Computed values

When KYHfTiO6 [F-43m] is calculated with r²SCAN, the me* is 0.55 m_e.

When K2CaPbBr6 [Fm-3m] is calculated with HSE06, the me* is 0.43 m_e.

When RuF2Cl2 [Cmmm] is calculated with rVV10+SOC (remark: not the ground state), the me* is 2.27 m_e.

We ran r²SCAN on 6H-SiC [P63mc] (+5.4% shear strain between [11-20] and [1-100]) (remark: doubtful: the result may have an error that comes from the set-up or the analysis) and found that its me* is 0.41 m_e. In experiments on unstrained SiC (6H, P63mc), the electron mass is 0.61 m_e.

We ran LAK on Li5NCl2 [Immm] and found that its me* is 0.46 m_e.

We ran PBEsol on barium zinc oxide (BaZn7O8) [P3m1] and found that its me* is 0.17 m_e.

When K2GeCl6 [I4/m] is calculated with PBEsol, the me* is 0.53 m_e.

When a sheet of WMo2S6 is calculated with HSE06, the me* is 0.34 m_e.